First-principles data

We ran ωB97M-V/SMD//B3LYP-D4 on aqueous-phase OH⁻ attack cleaving the Si–O linkage of a SiF3-OAs(OH)2 cluster representing arsenic-doped oxide (3 further explicit waters, etchant at 1 mol/L, associative path) (remark: this method missed its lab check) and found that its contribution of the gas-phase electronic energy to Δ‡G at T = 25 °C is 143.3 kJ/mol, its continuum solvation contribution to the Gibbs energy of activation at 25 °C is -77.0 kJ/mol, its vibrational zero-point term in the activation Gibbs energy at T = 25 °C is -9.9 kJ/mol, its thermal enthalpy part of the Gibbs energy barrier at 25 °C is -7.5 kJ/mol and its entropic contribution (−TΔS‡) to the Gibbs free energy of activation at 25 °C is 16.4 kJ/mol.
When the Si-N cleavage reaction in the SiN_x wet etch by aqueous H3PO4 (model cluster Si(OH)2F-NHSiH3) (3 further explicit waters, etchant at 1 mol/L, associative path) is calculated with ωB97M-V/SMD//B3LYP-D4 (remark: this method missed its lab check; ωB97M-V's Si-N barriers are far below those from measured etch rates), the contribution of the gas-phase electronic energy to Δ‡G at T = 25 °C is -113.1 kJ/mol, the continuum solvation contribution to the Gibbs energy of activation at 25 °C is 76.8 kJ/mol, the vibrational zero-point term in the activation Gibbs energy at T = 25 °C is 8.9 kJ/mol, the thermal enthalpy part of the Gibbs energy barrier at 25 °C is -7.7 kJ/mol and the entropic contribution (−TΔS‡) to the Gibbs free energy of activation at 25 °C is 71.3 kJ/mol.
We ran ωB97M-V/SMD//B3LYP-D4 on the aqueous cleavage of the Si-O bond of Si(OH)3-OAl(OH)3⁻ (a cluster model of a silicate of Al) by H3PO4 (3 further explicit waters, etchant at 1 mol/L, associative path) (remark: this method missed its lab check; the metal has fewer neighbors than in many solids, so may react far more easily than its film; the metal may hold too few waters; forms with a further bridge, which can be much lower, were left out) and found that its contribution of the gas-phase electronic energy to Δ‡G at T = 25 °C is 92.9 kJ/mol, its continuum solvation contribution to the Gibbs energy of activation at 25 °C is -24.5 kJ/mol, its vibrational zero-point term in the activation Gibbs energy at T = 25 °C is 0.8 kJ/mol, its thermal enthalpy part of the Gibbs energy barrier at 25 °C is -1.2 kJ/mol and its entropic contribution (−TΔS‡) to the Gibbs free energy of activation at 25 °C is 3.6 kJ/mol.
We ran ωB97M-V/SMD//B3LYP-D4 on the aqueous cleavage of the Ge-H bond of Ge(SiH3)3-H (a cluster model of SiGe) by HF2⁻ (3 further explicit waters, etchant at 1 mol/L, direct path with no adduct) (remark: this method missed its lab check; ωB97M-V's barriers for Ge and SiGe are far above those from measured etch rates) and found that its contribution of the gas-phase electronic energy to Δ‡G at T = 25 °C is 42.4 kJ/mol, its continuum solvation contribution to the Gibbs energy of activation at 25 °C is 42.5 kJ/mol, its vibrational zero-point term in the activation Gibbs energy at T = 25 °C is 1.5 kJ/mol, its thermal enthalpy part of the Gibbs energy barrier at 25 °C is 2.3 kJ/mol and its entropic contribution (−TΔS‡) to the Gibbs free energy of activation at 25 °C is 50.1 kJ/mol.
We ran ωB97M-V/SMD//B3LYP-D4 on the aqueous cleavage of the Si-O bond of Si(CH2Cl)(OH)2-OSiH3 (a cluster model of a low-k film or a silane's monolayer) by HF with H3O⁺ (3 further explicit waters, etchant at 1 mol/L, its parts already together, associative path) (remark: this method missed its lab check) and found that its contribution of the gas-phase electronic energy to Δ‡G at T = 25 °C is -27.0 kJ/mol, its continuum solvation contribution to the Gibbs energy of activation at 25 °C is 19.6 kJ/mol, its vibrational zero-point term in the activation Gibbs energy at T = 25 °C is 17.1 kJ/mol, its thermal enthalpy part of the Gibbs energy barrier at 25 °C is -3.4 kJ/mol and its entropic contribution (−TΔS‡) to the Gibbs free energy of activation at 25 °C is 62.0 kJ/mol.
When the Ge(SiH3)2F-SiH3 + H2O2 reaction in water (Ge–Si bond oxidation, cluster model of SiGe) (3 further explicit waters, etchant at 1 mol/L, multistep oxidation) is calculated with ωB97M-V/SMD//B3LYP-D4 (remark: this method missed its lab check; ωB97M-V's barriers for Ge and SiGe are far above those from measured etch rates), the contribution of the gas-phase electronic energy to Δ‡G at T = 25 °C is 12.4 kJ/mol, the continuum solvation contribution to the Gibbs energy of activation at 25 °C is 27.8 kJ/mol, the vibrational zero-point term in the activation Gibbs energy at T = 25 °C is 4.7 kJ/mol, the thermal enthalpy part of the Gibbs energy barrier at 25 °C is -3.9 kJ/mol and the entropic contribution (−TΔS‡) to the Gibbs free energy of activation at 25 °C is 61.9 kJ/mol.
When the aqueous cleavage of the Si-N bond of Si(NH2)F2-NHSiH3 (a cluster model of silicon nitride) by HF with H3O⁺ (3 further explicit waters, etchant at 1 mol/L, its parts already together, associative path) is calculated with ωB97M-V/SMD//B3LYP-D4 (remark: this method missed its lab check; probably overstates the barrier, as another protonated group would leave first; ωB97M-V's Si-N barriers are far below those from measured etch rates), the contribution of the gas-phase electronic energy to Δ‡G at T = 25 °C is 86.0 kJ/mol, the continuum solvation contribution to the Gibbs energy of activation at 25 °C is -27.6 kJ/mol, the vibrational zero-point term in the activation Gibbs energy at T = 25 °C is -7.2 kJ/mol, the thermal enthalpy part of the Gibbs energy barrier at 25 °C is 0.0 kJ/mol and the entropic contribution (−TΔS‡) to the Gibbs free energy of activation at 25 °C is -1.1 kJ/mol.
We ran ωB97M-V/SMD//B3LYP-D4 on the cleavage of the Si–Ge bond by aqueous OH⁻ in the SiF3-GeH3 cluster model of SiGe (3 further explicit waters, etchant at 1 mol/L, associative path) (remark: this method missed its lab check; ωB97M-V's barriers for Ge and SiGe are far above those from measured etch rates) and found that its contribution of the gas-phase electronic energy to Δ‡G at T = 25 °C is 35.2 kJ/mol, its continuum solvation contribution to the Gibbs energy of activation at 25 °C is 23.5 kJ/mol, its vibrational zero-point term in the activation Gibbs energy at T = 25 °C is -8.3 kJ/mol, its thermal enthalpy part of the Gibbs energy barrier at 25 °C is -0.9 kJ/mol and its entropic contribution (−TΔS‡) to the Gibbs free energy of activation at 25 °C is 0.9 kJ/mol.
When the HF2⁻-induced splitting of the Si–Si linkage in SiH2(SiH3)-SiH3 (a molecular model of silicon) in water with NH4⁺ present (3 further explicit waters, etchant at 1 mol/L, its parts already together, associative path) is calculated with ωB97M-V/SMD//B3LYP-D4 (remark: this method missed its lab check), the contribution of the gas-phase electronic energy to Δ‡G at T = 25 °C is 67.0 kJ/mol, the continuum solvation contribution to the Gibbs energy of activation at 25 °C is -15.2 kJ/mol, the vibrational zero-point term in the activation Gibbs energy at T = 25 °C is 3.4 kJ/mol, the thermal enthalpy part of the Gibbs energy barrier at 25 °C is 4.0 kJ/mol and the entropic contribution (−TΔS‡) to the Gibbs free energy of activation at 25 °C is 42.2 kJ/mol.
We ran ωB97M-V/SMD//B3LYP-D4 on the aqueous cleavage of the Ge-F bond of [GeF5-F]²⁻ by acid hydrolysis with H3O⁺ (3 further explicit waters, etchant at 1 mol/L, dissociative path) (remark: this method missed its lab check) and found that its contribution of the gas-phase electronic energy to Δ‡G at T = 25 °C is -923.4 kJ/mol, its continuum solvation contribution to the Gibbs energy of activation at 25 °C is 933.5 kJ/mol, its vibrational zero-point term in the activation Gibbs energy at T = 25 °C is 4.3 kJ/mol, its thermal enthalpy part of the Gibbs energy barrier at 25 °C is -1.3 kJ/mol and its entropic contribution (−TΔS‡) to the Gibbs free energy of activation at 25 °C is 54.3 kJ/mol.
We ran ωB97M-V/SMD//B3LYP-D4 on the aqueous cleavage of the Si-O bond of Si(OSi(OH)3)2(OH)-OSi(OH)3 (a cluster model of SiO2) by HF (3 further explicit waters, etchant at 1 mol/L, associative path) (remark: this method missed its lab check) and found that its contribution of the gas-phase electronic energy to Δ‡G at T = 25 °C is -3.9 kJ/mol, its continuum solvation contribution to the Gibbs energy of activation at 25 °C is -9.3 kJ/mol, its vibrational zero-point term in the activation Gibbs energy at T = 25 °C is 13.2 kJ/mol, its thermal enthalpy part of the Gibbs energy barrier at 25 °C is -4.7 kJ/mol and its entropic contribution (−TΔS‡) to the Gibbs free energy of activation at 25 °C is 65.8 kJ/mol.
We ran ωB97M-V/SMD//B3LYP-D4 on the aqueous oxidation of the Si-H bond of SiH(SiH3)2-H (a cluster model of silicon) by H2O2 with HF (3 further explicit waters, etchant at 1 mol/L, its parts already together, one-step oxidation) (remark: this method missed its lab check; B3LYP-D4 and ωB97M-V disagree, so the saddle may be misplaced; probably too high, as this functional overestimates saddles with a long O-O bond) and found that its contribution of the gas-phase electronic energy to Δ‡G at T = 25 °C is 111.7 kJ/mol, its continuum solvation contribution to the Gibbs energy of activation at 25 °C is 18.3 kJ/mol, its vibrational zero-point term in the activation Gibbs energy at T = 25 °C is -9.3 kJ/mol, its thermal enthalpy part of the Gibbs energy barrier at 25 °C is 3.5 kJ/mol and its entropic contribution (−TΔS‡) to the Gibbs free energy of activation at 25 °C is 41.8 kJ/mol.
When the aqueous cleavage of the Si-N bond of Si(OH)3-N(CH3)2 (a cluster model of SiCN) by OH⁻ (3 further explicit waters, etchant at 1 mol/L, associative path) is calculated with ωB97M-V/SMD//B3LYP-D4 (remark: this method missed its lab check; ωB97M-V's Si-N barriers are far below those from measured etch rates), the contribution of the gas-phase electronic energy to Δ‡G at T = 25 °C is 31.8 kJ/mol, the continuum solvation contribution to the Gibbs energy of activation at 25 °C is 10.3 kJ/mol, the vibrational zero-point term in the activation Gibbs energy at T = 25 °C is -1.4 kJ/mol, the thermal enthalpy part of the Gibbs energy barrier at 25 °C is -5.5 kJ/mol and the entropic contribution (−TΔS‡) to the Gibbs free energy of activation at 25 °C is 13.0 kJ/mol.
When the reaction of HF with SiF3–OSiF3 (model compound for SiO2) that cleaves the Si–O linkage in aqueous solution (3 further explicit waters, etchant at 1 mol/L, associative path) is calculated with ωB97M-V/SMD//B3LYP-D4 (remark: this method missed its lab check), the contribution of the gas-phase electronic energy to Δ‡G at T = 25 °C is 5.6 kJ/mol, the continuum solvation contribution to the Gibbs energy of activation at 25 °C is -35.8 kJ/mol, the vibrational zero-point term in the activation Gibbs energy at T = 25 °C is -0.3 kJ/mol, the thermal enthalpy part of the Gibbs energy barrier at 25 °C is 1.0 kJ/mol and the entropic contribution (−TΔS‡) to the Gibbs free energy of activation at 25 °C is 52.1 kJ/mol.
We ran ωB97M-V/SMD//B3LYP-D4 on In–O bond cleavage in the indium silicate cluster model [In(OH)3–OSi(OH)3]⁻ by aqueous HF (3 further explicit waters, etchant at 1 mol/L, a path on which the metal first binds the new group) (remark: this method missed its lab check; the metal has fewer neighbors than in many solids, so may react far more easily than its film; the metal may hold too few waters; ωB97M-V's barriers on metals are below measured ones; forms with a further bridge, which can be much lower, were left out) and found that its contribution of the gas-phase electronic energy to Δ‡G at T = 25 °C is 62.2 kJ/mol, its continuum solvation contribution to the Gibbs energy of activation at 25 °C is -10.5 kJ/mol, its vibrational zero-point term in the activation Gibbs energy at T = 25 °C is -13.2 kJ/mol, its thermal enthalpy part of the Gibbs energy barrier at 25 °C is -2.5 kJ/mol and its entropic contribution (−TΔS‡) to the Gibbs free energy of activation at 25 °C is 4.0 kJ/mol.
We ran ωB97M-V/SMD//B3LYP-D4 on Si-H bond cleavage in Si(GeH3)2(SiH3)-H (a cluster model of SiGe) by F⁻ in aqueous solution (3 further explicit waters, etchant at 1 mol/L, associative path) (remark: this method missed its lab check) and found that its contribution of the gas-phase electronic energy to Δ‡G at T = 25 °C is 6.0 kJ/mol, its continuum solvation contribution to the Gibbs energy of activation at 25 °C is 63.7 kJ/mol, its vibrational zero-point term in the activation Gibbs energy at T = 25 °C is 1.8 kJ/mol, its thermal enthalpy part of the Gibbs energy barrier at 25 °C is -2.4 kJ/mol and its entropic contribution (−TΔS‡) to the Gibbs free energy of activation at 25 °C is 60.9 kJ/mol.
When the cleavage of the Si–O bond by aqueous OH⁻ in the Si(OH)2F-OSi(OH)3 cluster model of SiO2 (no further explicit waters, etchant at 1 mol/L, associative path) is calculated with ωB97M-V/SMD//B3LYP-D4 (remark: this method missed its lab check; with so few waters the separated reactants lie too high, so the etchant seems too reactive), the contribution of the gas-phase electronic energy to Δ‡G at T = 25 °C is 43.1 kJ/mol, the continuum solvation contribution to the Gibbs energy of activation at 25 °C is 1.3 kJ/mol, the vibrational zero-point term in the activation Gibbs energy at T = 25 °C is -4.6 kJ/mol, the thermal enthalpy part of the Gibbs energy barrier at 25 °C is -0.1 kJ/mol and the entropic contribution (−TΔS‡) to the Gibbs free energy of activation at 25 °C is -1.2 kJ/mol.
We ran ωB97M-V/SMD//B3LYP-D4 on the Si-N bond-breaking step in wet etching of hydrogen-rich nitride or polysilazane by water alone (cluster model SiH(NH2)2-NHSiH3) (3 further explicit waters, in pure water, associative path) (remark: this method missed its lab check; ωB97M-V's Si-N barriers are far below those from measured etch rates) and found that its contribution of the gas-phase electronic energy to Δ‡G at T = 25 °C is 33.5 kJ/mol, its continuum solvation contribution to the Gibbs energy of activation at 25 °C is -5.1 kJ/mol, its vibrational zero-point term in the activation Gibbs energy at T = 25 °C is 3.9 kJ/mol, its thermal enthalpy part of the Gibbs energy barrier at 25 °C is -1.0 kJ/mol and its entropic contribution (−TΔS‡) to the Gibbs free energy of activation at 25 °C is 43.6 kJ/mol.
When the Ge(GeH3)2F-GeH3 + HF reaction in water (Ge-Ge cleavage, Ge cluster model) (3 further explicit waters, etchant at 1 mol/L, direct path with no adduct) is calculated with ωB97M-V/SMD//B3LYP-D4 (remark: this method missed its lab check; ωB97M-V's barriers for Ge and SiGe are far above those from measured etch rates), the contribution of the gas-phase electronic energy to Δ‡G at T = 25 °C is 149.4 kJ/mol, the continuum solvation contribution to the Gibbs energy of activation at 25 °C is -50.0 kJ/mol, the vibrational zero-point term in the activation Gibbs energy at T = 25 °C is -5.2 kJ/mol, the thermal enthalpy part of the Gibbs energy barrier at 25 °C is 1.4 kJ/mol and the entropic contribution (−TΔS‡) to the Gibbs free energy of activation at 25 °C is 50.2 kJ/mol.
When aqueous-phase silicon–oxygen bond scission by OH⁻ in silicon oxynitride modeled as the Si(NH2)(OH)2-OSiH3 cluster (3 further explicit waters, etchant at 1 mol/L, associative path) is calculated with ωB97M-V/SMD//B3LYP-D4 (remark: this method missed its lab check), the contribution of the gas-phase electronic energy to Δ‡G at T = 25 °C is 41.9 kJ/mol, the continuum solvation contribution to the Gibbs energy of activation at 25 °C is 12.1 kJ/mol, the vibrational zero-point term in the activation Gibbs energy at T = 25 °C is -8.4 kJ/mol, the thermal enthalpy part of the Gibbs energy barrier at 25 °C is 0.6 kJ/mol and the entropic contribution (−TΔS‡) to the Gibbs free energy of activation at 25 °C is -2.5 kJ/mol.
We ran ωB97M-V/SMD//B3LYP-D4 on the aqueous cleavage of the Si-N bond of Si(NHSiH3)2(NH2)-NHSiH3 (a cluster model of silicon nitride) by H3PO4 (3 further explicit waters, etchant at 1 mol/L, associative path) (remark: this method missed its lab check; ωB97M-V's Si-N barriers are far below those from measured etch rates) and found that its contribution of the gas-phase electronic energy to Δ‡G at T = 25 °C is 55.4 kJ/mol, its continuum solvation contribution to the Gibbs energy of activation at 25 °C is -44.1 kJ/mol, its vibrational zero-point term in the activation Gibbs energy at T = 25 °C is 8.4 kJ/mol, its thermal enthalpy part of the Gibbs energy barrier at 25 °C is -6.0 kJ/mol and its entropic contribution (−TΔS‡) to the Gibbs free energy of activation at 25 °C is 16.2 kJ/mol.
We ran ωB97M-V/SMD//B3LYP-D4 on the aqueous hydrolysis of the silicon model compound Si(SiH3)2(OH)-SiH3 at the Si-Si bond (6 further explicit waters, in pure water, associative path) (remark: this method missed its lab check) and found that its contribution of the gas-phase electronic energy to Δ‡G at T = 25 °C is 69.3 kJ/mol, its continuum solvation contribution to the Gibbs energy of activation at 25 °C is -31.1 kJ/mol, its vibrational zero-point term in the activation Gibbs energy at T = 25 °C is 1.8 kJ/mol, its thermal enthalpy part of the Gibbs energy barrier at 25 °C is -5.1 kJ/mol and its entropic contribution (−TΔS‡) to the Gibbs free energy of activation at 25 °C is 60.4 kJ/mol.
When the aqueous cleavage of the Si-Si bond of SiH3-SiH3 (a cluster model of silicon) by HF with HCl (3 further explicit waters, etchant at 1 mol/L, its parts already together, direct path with no adduct) is calculated with ωB97M-V/SMD//B3LYP-D4 (remark: this method missed its lab check), the contribution of the gas-phase electronic energy to Δ‡G at T = 25 °C is 71.9 kJ/mol, the continuum solvation contribution to the Gibbs energy of activation at 25 °C is 1.8 kJ/mol, the vibrational zero-point term in the activation Gibbs energy at T = 25 °C is 0.7 kJ/mol, the thermal enthalpy part of the Gibbs energy barrier at 25 °C is 5.3 kJ/mol and the entropic contribution (−TΔS‡) to the Gibbs free energy of activation at 25 °C is 34.8 kJ/mol.
We ran ωB97M-V/SMD//B3LYP-D4 on the Si-N bond-breaking reaction in wet etching of silicon nitride by aqueous HF plus H3O⁺ (cluster model Si(NHSiH3)2F-NHSiH3) (3 further explicit waters, etchant at 1 mol/L, its parts already together, associative path) (remark: this method missed its lab check; ωB97M-V's Si-N barriers are far below those from measured etch rates) and found that its contribution of the gas-phase electronic energy to Δ‡G at T = 25 °C is 47.6 kJ/mol, its continuum solvation contribution to the Gibbs energy of activation at 25 °C is 2.9 kJ/mol, its vibrational zero-point term in the activation Gibbs energy at T = 25 °C is -9.8 kJ/mol, its thermal enthalpy part of the Gibbs energy barrier at 25 °C is 2.5 kJ/mol and its entropic contribution (−TΔS‡) to the Gibbs free energy of activation at 25 °C is -7.0 kJ/mol.
When the aqueous cleavage of the Al-O bond of Al(OH)2(H2O)-OSi(OH)3 (a cluster model of a silicate of Al) by NH2OH (by its O) (3 further explicit waters, etchant at 1 mol/L, a path on which the metal first binds the new group) is calculated with ωB97M-V/SMD//B3LYP-D4 (remark: this method missed its lab check; the metal has fewer neighbors than in many solids, so may react far more easily than its film; the metal may hold too few waters; ωB97M-V's barriers on metals are below measured ones; forms with a further bridge, which can be much lower, were left out), the contribution of the gas-phase electronic energy to Δ‡G at T = 25 °C is 98.6 kJ/mol, the continuum solvation contribution to the Gibbs energy of activation at 25 °C is -43.7 kJ/mol, the vibrational zero-point term in the activation Gibbs energy at T = 25 °C is -3.8 kJ/mol, the thermal enthalpy part of the Gibbs energy barrier at 25 °C is -4.7 kJ/mol and the entropic contribution (−TΔS‡) to the Gibbs free energy of activation at 25 °C is 9.6 kJ/mol.
We ran ωB97M-V/SMD//B3LYP-D4 on the aqueous cleavage of the Ga-O bond of Ga(OH)2(H2O)-OSi(OH)3 (a cluster model of a silicate of Ga) by water (3 further explicit waters, in pure water, hydrolysis) (remark: this method missed its lab check; rough, as its top isn't a saddle; the metal has fewer neighbors than in many solids, so may react far more easily than its film; the metal may hold too few waters; ωB97M-V's barriers on metals are below measured ones; forms with a further bridge, which can be much lower, were left out) and found that its contribution of the gas-phase electronic energy to Δ‡G at T = 25 °C is 86.6 kJ/mol, its continuum solvation contribution to the Gibbs energy of activation at 25 °C is -45.0 kJ/mol, its vibrational zero-point term in the activation Gibbs energy at T = 25 °C is -6.9 kJ/mol, its thermal enthalpy part of the Gibbs energy barrier at 25 °C is 0.1 kJ/mol and its entropic contribution (−TΔS‡) to the Gibbs free energy of activation at 25 °C is -2.0 kJ/mol.
When the aqueous cleavage of the Sc-N bond of Sc(OH)2(H2O)-NHSc(OH)2(H2O) (a cluster model of ScN) by water (3 further explicit waters, in pure water, hydrolysis) is calculated with ωB97M-V/SMD//B3LYP-D4 (remark: this method missed its lab check; the metal has fewer neighbors than in many solids, so may react far more easily than its film; the metal may hold too few waters; ωB97M-V's barriers on metals are below measured ones; forms with a further bridge, which can be much lower, were left out), the contribution of the gas-phase electronic energy to Δ‡G at T = 25 °C is 16.4 kJ/mol, the continuum solvation contribution to the Gibbs energy of activation at 25 °C is 34.3 kJ/mol, the vibrational zero-point term in the activation Gibbs energy at T = 25 °C is -0.2 kJ/mol, the thermal enthalpy part of the Gibbs energy barrier at 25 °C is -6.3 kJ/mol and the entropic contribution (−TΔS‡) to the Gibbs free energy of activation at 25 °C is 12.8 kJ/mol.
When the aqueous cleavage of the Si-O bond of Si(OPO(OH)2)(OSiH3)2-OSiH3 (a cluster model of SiO2) by HF2⁻ (3 further explicit waters, etchant at 1 mol/L, associative path) is calculated with ωB97M-V/SMD//B3LYP-D4 (remark: this method missed its lab check), the contribution of the gas-phase electronic energy to Δ‡G at T = 25 °C is 22.9 kJ/mol, the continuum solvation contribution to the Gibbs energy of activation at 25 °C is -2.9 kJ/mol, the vibrational zero-point term in the activation Gibbs energy at T = 25 °C is -0.4 kJ/mol, the thermal enthalpy part of the Gibbs energy barrier at 25 °C is -4.8 kJ/mol and the entropic contribution (−TΔS‡) to the Gibbs free energy of activation at 25 °C is 12.3 kJ/mol.
We ran ωB97M-V/SMD//B3LYP-D4 on the aqueous oxidation of the Si-H bond of Si(SiH3)(PH2)(OH)-H (a cluster model of silicon with phosphorus) by H2O2 (3 further explicit waters, etchant at 1 mol/L, multistep oxidation) (remark: this method missed its lab check) and found that its contribution of the gas-phase electronic energy to Δ‡G at T = 25 °C is 29.1 kJ/mol, its continuum solvation contribution to the Gibbs energy of activation at 25 °C is 37.8 kJ/mol, its vibrational zero-point term in the activation Gibbs energy at T = 25 °C is -0.7 kJ/mol, its thermal enthalpy part of the Gibbs energy barrier at 25 °C is -2.7 kJ/mol and its entropic contribution (−TΔS‡) to the Gibbs free energy of activation at 25 °C is 57.1 kJ/mol.
We ran ωB97M-V/SMD//B3LYP-D4 on the aqueous etch step in which acetic acid breaks the Si-O bond of the SiO2 model cluster Si(OH)3-OSi(OH)3 (3 further explicit waters, etchant at 1 mol/L, associative path) (remark: this method missed its lab check) and found that its contribution of the gas-phase electronic energy to Δ‡G at T = 25 °C is -23.6 kJ/mol, its continuum solvation contribution to the Gibbs energy of activation at 25 °C is 25.6 kJ/mol, its vibrational zero-point term in the activation Gibbs energy at T = 25 °C is 11.2 kJ/mol, its thermal enthalpy part of the Gibbs energy barrier at 25 °C is -4.1 kJ/mol and its entropic contribution (−TΔS‡) to the Gibbs free energy of activation at 25 °C is 63.7 kJ/mol.
When the reaction of H3PO4(aq) with the silicon nitride model cage Si4(NH)6 that breaks the Si–N bond of SiF-NH at one corner (remaining corners terminated with H) (3 further explicit waters, etchant at 1 mol/L, associative path) is calculated with ωB97M-V/SMD//B3LYP-D4 (remark: this method missed its lab check; ωB97M-V's Si-N barriers are far below those from measured etch rates), the contribution of the gas-phase electronic energy to Δ‡G at T = 25 °C is -12.6 kJ/mol, the continuum solvation contribution to the Gibbs energy of activation at 25 °C is -28.1 kJ/mol, the vibrational zero-point term in the activation Gibbs energy at T = 25 °C is 10.3 kJ/mol, the thermal enthalpy part of the Gibbs energy barrier at 25 °C is 1.4 kJ/mol and the entropic contribution (−TΔS‡) to the Gibbs free energy of activation at 25 °C is 53.9 kJ/mol.
We ran ωB97M-V/SMD//B3LYP-D4 on bond-breaking attack by aqueous F⁻ on the Si–O bond of the Sn-silicate model cluster Si(OH)3–OSn(OH)3 (3 further explicit waters, etchant at 1 mol/L, associative path) (remark: this method missed its lab check; the metal has fewer neighbors than in many solids, so may react far more easily than its film; the metal may hold too few waters; forms with a further bridge, which can be much lower, were left out) and found that its contribution of the gas-phase electronic energy to Δ‡G at T = 25 °C is 73.0 kJ/mol, its continuum solvation contribution to the Gibbs energy of activation at 25 °C is -7.9 kJ/mol, its vibrational zero-point term in the activation Gibbs energy at T = 25 °C is -10.2 kJ/mol, its thermal enthalpy part of the Gibbs energy barrier at 25 °C is -4.7 kJ/mol and its entropic contribution (−TΔS‡) to the Gibbs free energy of activation at 25 °C is 10.8 kJ/mol.